DFT results

harmonic transition-state theory on optB88-vdW//rev-vdW-DF2 predicts that AlH(N(CH₃)₃)(a) → AlH(a) + N(CH₃)₃(a) on mixed Al/Ir-terminated IrAl (110) (remark: the same calculation in rev-vdW-DF2 missed its lab check on barriers; the saddle has no imaginary mode on a rigid slab) has a log10 of the backward rate constant in site⁻¹ s⁻¹ at 300 °C and unit coverages of 7.4.
harmonic transition-state theory on rev-vdW-DF2 gives the reaction CH2CHC* → CH2* + CHC* on Co/Si-terminated CoSi(100) precovered with 15.4 Si per nm² (1.17 nm² cell) (remark: this method missed its lab check on clean surfaces' barriers; the surface itself rearranges; the barrier may be too high, as the path starts above the reactants' lowest state) a log10 of the backward rate constant in site⁻¹ s⁻¹ at 300 °C and unit coverages of -10.3.
harmonic transition-state theory on optB88-vdW//rev-vdW-DF2 predicts that the F-transfer step from adsorbed AlHF₂ to the Mo(110) surface, AlHF₂* → AlHF* + F* (remark: the same calculation in rev-vdW-DF2 missed its lab check on barriers) has a log10 of the backward rate constant in site⁻¹ s⁻¹ at 300 °C and unit coverages of 12.0 and a log10 of the reactive sticking coefficient at 300 °C of 0.0.
harmonic transition-state theory on r²SCAN+rVV10//rev-vdW-DF2 gives the decomposition of SiCl₄* to SiCl₃* + Cl* over silicon-terminated tetragonal MoSi₂(112) with preadsorbed oxygen (12.1 atoms/nm²) (1.24 nm² cell) (remark: the same calculation in rev-vdW-DF2 missed its lab check on clean surfaces' barriers; the surface itself rearranges; the layer rearranges into a lower form than its reference; the layer has a lower arrangement that the search missed; may include a further rebuilding of the surface) a log10 of the backward rate constant in site⁻¹ s⁻¹ at 300 °C and unit coverages of -2.3.
harmonic transition-state theory on rev-vdW-DF2 gives loss of one I atom from adsorbed AlI₂ to the surface, forming AlI* and I*, on Al-terminated Al₃Ta(110) (remark: this method missed its lab check on barriers; the surface itself rearranges) a log10 of the backward rate constant in site⁻¹ s⁻¹ at 300 °C and unit coverages of 12.8.
harmonic transition-state theory on r²SCAN+rVV10//rev-vdW-DF2 gives MoO(NH)Cl₂*-to-MoO(HCl)NCl* conversion on Mo/N-terminated beta-Mo₂N(001) (remark: the same calculation in rev-vdW-DF2 missed its lab check on barriers; a bond is so stretched that an adsorbate may be little more than its pieces) a log10 of the reverse rate constant in s⁻¹ at 300 °C of 11.2.
harmonic transition-state theory on r²SCAN+rVV10//rev-vdW-DF2 gives the F-transfer step from adsorbed Zn(C₂H₅)F to the W(110) surface, Zn(C₂H₅)F* → Zn(C₂H₅)* + F* (remark: the same calculation in rev-vdW-DF2 missed its lab check on barriers; no saddle, as the path falls straight to the products) a log10 of the backward rate constant in site⁻¹ s⁻¹ at 300 °C and unit coverages of 10.4 and a log10 of the reactive sticking coefficient at 300 °C of 0.0.
harmonic transition-state theory on RPBE//rev-vdW-DF2 gives CH₃CH* → CH₃C* + H* on the Si-terminated tetragonal WSi₂(112) surface a log10 of the backward rate constant in site⁻¹ s⁻¹ at 300 °C and unit coverages of 3.5.
harmonic transition-state theory on r²SCAN+rVV10//rev-vdW-DF2 predicts that the reaction TiCpCl2* + Al(CH3)2Cl2* → Ti(CH3)CpCl2* + Al(CH3)Cl2* on Al-terminated Al3Ti(110) (remark: the same calculation in rev-vdW-DF2 missed its lab check on barriers; only an estimate, as no saddle converged; further bonds break past the saddle) has a log10 of the backward rate constant in site⁻¹ s⁻¹ at 300 °C and unit coverages of -2.3.
harmonic transition-state theory on optB88-vdW//rev-vdW-DF2 gives Cu(acac)2* + O* → Cu(CH₃C(O)CHC(CH₂)O)(acac)* + OH* on Cu(111) (acac: acetylacetonate) (remark: the same calculation in rev-vdW-DF2 missed its lab check on barriers; the barrier may be too low, as DFT didn't follow the whole path) a log10 of the backward rate constant in site⁻¹ s⁻¹ at 300 °C and unit coverages of 6.7.
harmonic transition-state theory on RPBE//rev-vdW-DF2 predicts that the NH₃(a) + O(a) → NH₂(a) + OH(a) step at the silicon-terminated (011) plane of PtSi (indexed with b < a < c) (remark: no saddle, as the path falls straight to the products) has a log10 of the backward rate constant in site⁻¹ s⁻¹ at 300 °C and unit coverages of 1.4.
harmonic transition-state theory on optB88-vdW//rev-vdW-DF2 predicts that the dissociation of adsorbed NiF into adsorbed Ni and adsorbed F on Ni/Si-terminated NiSi(111) (remark: the same calculation in rev-vdW-DF2 missed its lab check on barriers; no saddle was found on the path) has a log10 of the backward rate constant in site⁻¹ s⁻¹ at 300 °C and unit coverages of 4.7.
harmonic transition-state theory on RPBE//rev-vdW-DF2 predicts that the reaction Ru(Me-amd)(CO)* → Ru(CO)* + Me-amd* on Al-terminated RuAl(100) (Me-amd: N,N'-dimethylacetamidinate) (remark: a lower minimum than the products' lies just after the saddle) has a log10 of the backward rate constant in site⁻¹ s⁻¹ at 300 °C and unit coverages of 2.1.
harmonic transition-state theory on rev-vdW-DF2 gives the reaction AlH2(Me-amd)* → AlH(Me-amd)* + H* on Al/Sc-terminated Al3Sc(111) (Me-amd: N,N'-dimethylacetamidinate) (remark: this method missed its lab check on barriers; no saddle, as the path falls straight to the products) a log10 of the backward rate constant in site⁻¹ s⁻¹ at 300 °C and unit coverages of 4.2 and a log10 of the reactive sticking coefficient at 300 °C of 0.0.
harmonic transition-state theory on rev-vdW-DF2 predicts that O₃(ads) → O₂(ads) + O(ads) on Rh(111) at a Cl precoverage of 6.0 nm⁻² (1.01 nm² cell) (remark: this method missed its lab check on clean surfaces' barriers; the saddle has no imaginary mode on a rigid slab; the saddle is mainly another motion than the bond's breaking) has a log10 of the backward rate constant in site⁻¹ s⁻¹ at 300 °C and unit coverages of -5.6 and a log10 of the reactive sticking coefficient at 300 °C, neglecting site blocking by the layer of 0.0.
harmonic transition-state theory on RPBE//rev-vdW-DF2 gives the reaction of adsorbed Al(CH₃CH(CH₂)CH₃)3 with adsorbed CoCl₂ to give adsorbed Al(CH₃CH(CH₂)CH₃)3Cl and CoCl on the Al/Co-terminated (110) surface of CoAl (remark: the program warned about an electronic state; may include the slab's own magnetism; only an estimate, as no saddle converged) a log10 of the backward rate constant in site⁻¹ s⁻¹ at 300 °C and unit coverages of 6.9.